Within r²SCAN, Y on Al's site next to Zr on Al's site in alpha-Al2O3 (R-3c) (in its lowest form at each charge) (remark: not checked against measurements) is found to have a relaxation volume ΔV_rel of the +1 charge state, Fermi energy at the valence band edge of 23.7 Å3, an Ω_rel for q = +1 with EF at the conduction-band minimum of 31.7 Å3, a dE_f/dε_∥ ((001) biaxial strain, tension positive, charge state +1, EF = E_VBM) of -667 meV/% and a rate of change of formation energy with axial tensile strain, stress applied along [100] only, charge +1, electron chemical potential at the valence band maximum of -235 meV/%.